Computed values

monoclinic zirconium oxide (P2$_1$/c, No. 14), F dopant on an O site paired with a Sc dopant on a Zr site, charge +1, spin 1/2, on the O site with 3 Zr at a mean 2.09 Å, about C1 symmetry, nucleus: F with 2 Zr at 2.18 to 2.29 Å and 1 Sc at 2.19 Å, part of the defect, 2.79 Å from the atom with the most spin | PBEsol on HSE06 geometries (remark: in a test radical the isotropic part was over 25% off the all-electron value) | ¹⁹F isotropic hyperfine interaction A$_{iso}$: 4.09 MHz | anisotropic ¹⁹F hyperfine constant b (A∥ = a + 2b): 13.6 MHz
cubic Y2O3 (Ia-3), F on O's site next to N on O's site, charge -1, spin 1/2, about C1 symmetry, nucleus: F with 4 Y at 2.30 to 2.46 Å, part of the defect, 2.32 Å from the atom with the most spin | r2SCAN on HSE06 geometries (remark: this charge is never the stable one; in a test radical the isotropic part was over 25% off the all-electron value) | ¹⁹F isotropic hyperfine interaction A$_{iso}$: 225 MHz | anisotropic ¹⁹F hyperfine constant b (A∥ = a + 2b): 31.8 MHz
4H-carborundum (P6$_3$mc, No. 186), B dopant on a Si site paired with a F dopant on a C site, 4H polytype, charge +1, spin 1/2, on the hexagonal site of Si and the quasi-cubic site of C, about C1 symmetry, nucleus: F with 2 Si at 1.83 to 1.85 Å, part of the defect, 2.57 Å from the atom with the most spin | HSE06 (remark: this charge is never the stable one; in a test radical the isotropic part was over 25% off the all-electron value) | ¹⁹F isotropic hyperfine interaction A$_{iso}$: 1452 MHz | anisotropic ¹⁹F hyperfine constant b (A∥ = a + 2b): 51.1 MHz
wurtzite gallium(III) nitride, In dopant on a Ga site paired with a F interstitial, charge 0, spin 1/2, about C1 symmetry, nucleus: F with 2 Ga at 1.86 to 2.01 Å, part of the defect, 2.19 Å from the atom with the most spin | HSE06 (remark: this charge is never the stable one; in a test radical the isotropic part was over 25% off the all-electron value) | ¹⁹F isotropic hyperfine interaction A$_{iso}$: 274 MHz | anisotropic ¹⁹F hyperfine constant b (A∥ = a + 2b): 132 MHz
rutile titania (P4$_2$/mnm, No. 136), F dopant on an O site paired with a F dopant on an O site, charge +1, spin 1/2, about C1 symmetry, nucleus: F with 3 Ti at 2.12 to 2.14 Å, part of the defect, 6.78 Å from the atom with the most spin | PBEsol on HSE06 geometries (remark: this charge is never the stable one; in a test radical the isotropic part was over 25% off the all-electron value) | ¹⁹F isotropic hyperfine interaction A$_{iso}$: -0.30 MHz | anisotropic ¹⁹F hyperfine constant b (A∥ = a + 2b): 0.12 MHz
α-aluminium oxide, Cl dopant on an O site paired with a F dopant on an O site, charge -1, spin 1/2, about C1 symmetry, nucleus: F with 3 Al at 1.80 to 2.03 Å and 1 O at 2.06 Å, part of the defect, 1.8 Å from the atom with the most spin | PBEsol on HSE06 geometries (remark: this charge is never the stable one; in a test radical the isotropic part was over 25% off the all-electron value) | ¹⁹F isotropic hyperfine interaction A$_{iso}$: -5.49 MHz | anisotropic ¹⁹F hyperfine constant b (A∥ = a + 2b): 55.6 MHz
monoclinic HfO2 (P21/c), F on O's site next to Lu on Hf's site, charge +1, spin 1/2, on the O site with 3 Hf at a mean 2.08 Å, about C1 symmetry, nucleus: F with 2 Hf at 2.11 to 2.27 Å and 1 Lu at 2.22 Å, part of the defect, 2.8 Å from the atom with the most spin | DD-PBE0 on HSE06 geometries | ¹⁹F isotropic hyperfine interaction A$_{iso}$: 0.04 MHz | anisotropic ¹⁹F hyperfine constant b (A∥ = a + 2b): 4.55 MHz | site spin magnetisation (Voronoi-cell integration): 0.001 electrons